First-principles data

Calculations on Mg₃La₃Pd₂In(10-10) (space group P-62m, #189) (film thickness 6.5 Å) with DFT-PBEsol yield an E_vac − E_F of 2.78 eV.

With DFT (r2SCAN), we obtain for Ti₂MoFe(110) (space group P4/mmm, #123) (film thickness 6.4 Å) (remark: doubtful) an E_vac − E_F of 4.46 eV.

Calculations on Ru₄FeIr₄(101) (space group I4/mmm, #139) (film thickness 3.4 Å) with DFT (r2SCAN) (remark: doubtful) yield an E_vac − E_F of 4.81 eV.

With vdW-DF3-opt2, we obtain for Sr₂AgAl(010) (space group P2₁/m, #11) (film thickness 4.7 Å) an E_vac − E_F of 2.94 eV.

Calculations on TiCuSb(001) (space group I4/mmm, #139) (film thickness 6.7 Å) with DFT (r2SCAN) yield an E_vac − E_F of 3.71 eV.

Calculations on Hf₂CrN₃(001) (space group I4/mmm, #139) (film thickness 6.6 Å) with DFT-PBEsol yield an E_vac − E_F of 2.52 eV.

With DFT-PBEsol, we obtain for HfRuSi(010) (space group Pnma, #62) (film thickness 4.0 Å) an E_vac − E_F of 4.41 eV.

Calculations on Sc₄ZrRu₅(110) (space group P4/mmm, #123) (film thickness 9.0 Å) with DFT (LDA) yield an E_vac − E_F of 4.33 eV.

Calculations on the (110) surface of HfAuAg (space group P4/mmm) (7.5 Å film) with hybrid DFT (HSE06) yield an E_vac − E_F of 4.44 eV.

With optB86b-vdW, we obtain for LaIrSn(10-10) (space group P-62m, #189) (film thickness 19.3 Å) an E_vac − E_F of 3.05 eV.

Calculations on a (100) thin film of LaAg₂Zn₂ (with a thickness of about 8 Å, orientation given in the ordered crystal's own axes) with DFT (r2SCAN) yield an E_vac − E_F of 3.52 eV.

Calculations on CoAu₂CuSn₄(11-20) (space group P3m1, #156) (film thickness 6.2 Å) with r2SCAN+rVV10 yield an E_vac − E_F of 4.48 eV.